CrNi6Zn3 (P21/m)
functional: r2SCAN meta-GGA
states at the Fermi level: 0.78 per eV per atom

AmTaN3 (Pnma)
functional: r2SCAN meta-GGA
states at the Fermi level: 0.47 per eV per atom

BaRh2Sb2 (P4/nmm)
functional: r2SCAN meta-GGA
states at the Fermi level: 0.66 per eV per atom

ordered PdGe0.25Si0.75 (Pm)
functional: r2SCAN meta-GGA
states at the Fermi level: 0.25 per eV per atom

Rb2Tl2RhO6 (C2/m)
functional: r2SCAN meta-GGA
states at the Fermi level: 0.30 per eV per atom

Cs2Pu3Se6 (C2/m)
functional: r2SCAN+rVV10
states at the Fermi level: 0.69 per eV per atom

Zr2TiS4 (C2/m)
functional: r2SCAN meta-GGA
states at the Fermi level: 0.38 per eV per atom

La3Co3Ag (P63/m)
functional: r2SCAN meta-GGA
states at the Fermi level: 0.85 per eV per atom

Th3B2C3 (P2/m)
functional: r2SCAN meta-GGA
states at the Fermi level: 0.30 per eV per atom

La3Ni2Rh4 (P-1)
functional: r2SCAN meta-GGA
states at the Fermi level: 0.59 per eV per atom

BaAg2Sb2 (P4/nmm)
functional: r2SCAN+rVV10
states at the Fermi level: 0.33 per eV per atom

Sc4AuZnGa2 (R-3m)
functional: r2SCAN meta-GGA
states at the Fermi level: 0.59 per eV per atom

Sr2IrGe (Amm2)
functional: r2SCAN meta-GGA
states at the Fermi level: 0.48 per eV per atom

Ag2CuGaSe4 (I-4)
functional: r2SCAN meta-GGA
states at the Fermi level: 0.84 per eV per atom

Sc5HfAl4 (P4/mmm)
functional: r2SCAN meta-GGA
states at the Fermi level: 0.63 per eV per atom

L21 Cu2TiIn
functional: r2SCAN meta-GGA
states at the Fermi level: 0.45 per eV per atom

V13Fe2 (P-1)
functional: r2SCAN meta-GGA
states at the Fermi level: 0.97 per eV per atom

Pd3Pt5 (P4/mmm)
functional: r2SCAN meta-GGA
states at the Fermi level: 1.60 per eV per atom

Pt8In2As (P4/mmm)
functional: r2SCAN meta-GGA
states at the Fermi level: 0.49 per eV per atom

Ba2Ag3InGa4 (P-4m2)
functional: r2SCAN meta-GGA
states at the Fermi level: 0.50 per eV per atom

V5Mn4P4 (I4/m)
functional: r2SCAN meta-GGA
states at the Fermi level: 0.68 per eV per atom

SrAmHfTiO6 (F-43m)
functional: r2SCAN+U
states at the Fermi level: 0.066 per eV per atom

Hf3Te2 (I4/mmm)
functional: r2SCAN+rVV10
states at the Fermi level: 0.38 per eV per atom

Ba2Cr5S10 (P-1)
functional: r2SCAN meta-GGA
states at the Fermi level: 0.27 per eV per atom